Calculated properties

Crystal  Space group  System  Functional  Result
intermetallic FePdNi  I4mm  neutral Fe vacancy defect, 27-atom cell  PBEsol+DMFT  maximum long-time d-shell magnetic moment in the paramagnetic phase 2.764 μ_B; max. instantaneous d moment 2.914 μ_B
In2GaSb3 (indium gallium antimonide)  P3m1  neutral antisite In on the Sb sublattice (site 4 of 6), 36-atom cell  r2SCAN+rVV10  computed energy separation between the highest filled and lowest empty states 0.000 eV